Calculated properties

Compound  Space group  Theory  Result  expt.
CoTe  P4/nmm  r²SCAN+rVV10  density 7.04 g/cm³; cohesive energy 3.74 eV/atom; states at Fermi level 0.685 per eV per atom  CoTe (B8, P63/mmc): density = 8.77 g/cm³
Au<sub>4</sub>In<sub>3</sub>Sb<sub>3</sub>  P3m1  r2SCAN meta-GGA  bulk modulus 78 GPa  -